[MACE-MPA-0 (machine-learned potential)] Ti₄CO [P2/m, monoclinic]: formation energy = -1.30 eV atom⁻¹
[r2SCAN+D3(BJ)] Rb2KNaPt2C4 [Cm] (remark: doubtful: it includes the strain energy of another functional's geometry): formation energy = -0.14 eV atom⁻¹
[hybrid DFT (HSE06)] LaInSeS [Pm]: formation energy = -1.53 eV atom⁻¹
[optB86b-vdW] Mg4La2ZnHg3 [Amm2] (remark: doubtful: it includes the strain energy of another functional's geometry): formation energy = -0.36 eV atom⁻¹
[r2SCAN+D3(BJ)] MgCsRbBr₃Cl [Imm2, orthorhombic] (remark: doubtful: it includes the strain energy of another functional's geometry): formation energy = -2.16 eV atom⁻¹
[PET-OMAD-S (machine-learned potential)] Sc4Ga7Si [Cm]: formation energy = -0.47 eV atom⁻¹
[r2SCAN-L] ordered W₀.₈Mo₀.₂N [P6̄m2, hexagonal]: formation energy = -0.22 eV atom⁻¹
[AM05] GaIn₂As₂Sb [Cm, monoclinic] (remark: doubtful: it includes the strain energy of another functional's geometry): formation energy = -0.18 eV atom⁻¹
[DFT (r2SCAN)] VCu₃S₂Te₂ [Cmm2, orthorhombic]: formation energy = -0.52 eV atom⁻¹
[DFT-PBEsol] Ag₂Pt₄Mg₂B [I4/mmm, tetragonal]: formation energy = -0.50 eV atom⁻¹
[BEEF-vdW] InZnPdTi [F4̄3m, cubic]: formation energy = -0.29 eV atom⁻¹
[PET-OMat-S (machine-learned potential)] ordered LuW₀.₅Mo₀.₅ [P4mm, tetragonal]: formation energy = 0.14 eV atom⁻¹